Computed values

Formula; Method; Remark; Result
SnS2 on phosphorene; HSE06 with r2SCAN's spin-orbit shift; unreliable, as it has next to no gap; "calculated energy gap of phosphorene 1.55 eV; calculated energy gap of SnS₂ 2.46 eV"
MoTe₂/MgPSe₃ vdW heterojunction; HSE06 with r2SCAN's spin-orbit shift; -; "calculated energy gap of MgPSe₃ 3.04 eV; calculated energy gap of MoTe₂ 1.37 eV"
YOBr/In2Se3-oct vdW heterojunction; HSE06 with r2SCAN's spin-orbit shift; -; "calculated energy gap of In₂Se₃-oct 1.50 eV; calculated energy gap of YOBr 5.89 eV"
ZrNI/InSe vdW heterojunction; HSE06 with r2SCAN's spin-orbit shift; -; "calculated energy gap of InSe 2.39 eV; calculated energy gap of ZrNI 1.17 eV"
WSSe/WSeTe vdW heterojunction; HSE06 with r2SCAN's spin-orbit shift; -; "calculated energy gap of WSeTe 1.49 eV; calculated energy gap of WSSe 1.90 eV"
CdCl2 on MgAl2Se4; HSE06 with r2SCAN's spin-orbit shift; -; "calculated energy gap of MgAl₂Se₄ 2.10 eV; calculated energy gap of CdCl₂ 5.39 eV"
HfS₂/MoSi₂N₄ vdW heterojunction; HSE06 with r2SCAN's spin-orbit shift; -; "calculated energy gap of MoSi₂N₄ 2.40 eV; calculated energy gap of HfS₂ 2.01 eV"
MgCl₂/ZrS₂ vdW heterojunction; HSE06 with r2SCAN's spin-orbit shift; -; "calculated energy gap of ZrS₂ 1.98 eV; calculated energy gap of MgCl₂ 7.44 eV"
phosphorene on GaS; HSE06 with r2SCAN's spin-orbit shift; -; "calculated energy gap of GaS 3.30 eV; calculated energy gap of phosphorene 1.55 eV"
WTe₂/WSi₂N₄ vdW heterojunction; HSE06 with r2SCAN's spin-orbit shift; -; "calculated energy gap of WSi₂N₄ 2.73 eV; calculated energy gap of WTe₂ 1.14 eV"
MgBr2 on HfNCl; HSE06 with r2SCAN's spin-orbit shift; -; "calculated energy gap of HfNCl 3.37 eV; calculated energy gap of MgBr₂ 5.90 eV"
HfSSe on Mo0.5W0.5Se2; HSE06 with r2SCAN's spin-orbit shift; -; "calculated energy gap of Mo₀.₅W₀.₅Se₂ 1.76 eV; calculated energy gap of HfSSe 1.41 eV"
AlOCl/MoSi₂N₄ vdW heterojunction; HSE06 with r2SCAN's spin-orbit shift; -; "calculated energy gap of MoSi₂N₄ 2.40 eV; calculated energy gap of AlOCl 7.51 eV"
MoSeS on PdSe2; HSE06 with r2SCAN's spin-orbit shift; -; "calculated energy gap of PdSe₂ 2.25 eV; calculated energy gap of MoSeS 1.94 eV"
BiOCl/CdPSe₃ vdW heterojunction; HSE06 with r2SCAN's spin-orbit shift; -; "calculated energy gap of CdPSe₃ 2.37 eV; calculated energy gap of BiOCl 3.51 eV"
ZrSSe/W₀.₂₅Mo₀.₇₅Te₂ vdW heterojunction; HSE06 with r2SCAN's spin-orbit shift; unreliable, as it has next to no gap; "calculated energy gap of W0.25Mo0.75Te2 1.33 eV; calculated energy gap of ZrSSe 1.38 eV"
InOBr/WSeTe vdW heterojunction; HSE06 with r2SCAN's spin-orbit shift; -; "calculated energy gap of WSeTe 1.49 eV; calculated energy gap of InOBr 3.65 eV"
MgAl₂Se₄/HfSSe vdW heterojunction; HSE06 with r2SCAN's spin-orbit shift; unreliable, as it has next to no gap; "calculated energy gap of HfSSe 1.41 eV; calculated energy gap of MgAl₂Se₄ 2.10 eV"
PtTeSe/PbI₂ vdW heterojunction; HSE06 with r2SCAN's spin-orbit shift; -; "calculated energy gap of PbI₂ 2.54 eV; calculated energy gap of PtTeSe 1.13 eV"
SnSe₂/ZnPS₃ vdW heterojunction; HSE06 with r2SCAN's spin-orbit shift; -; "calculated energy gap of ZnPS₃ 3.43 eV; calculated energy gap of SnSe₂ 1.45 eV"
SnSe/PtSSe vdW heterojunction; HSE06 with r2SCAN's spin-orbit shift; -; "calculated energy gap of PtSSe 2.11 eV; calculated energy gap of SnSe 1.51 eV"
PtSeS/SnS vdW heterojunction; HSE06 with r2SCAN's spin-orbit shift; -; "calculated energy gap of SnS 2.13 eV; calculated energy gap of PtSeS 2.11 eV"
WS₂/W₀.₅Mo₀.₅S₂ vdW heterojunction; HSE06 with r2SCAN's spin-orbit shift; -; "calculated energy gap of W0.5Mo0.5S2 2.05 eV; calculated energy gap of WS₂ 2.04 eV"
BN on MoSe2; HSE06 with r2SCAN's spin-orbit shift; -; "calculated energy gap of MoSe₂ 1.79 eV; calculated energy gap of BN 5.65 eV"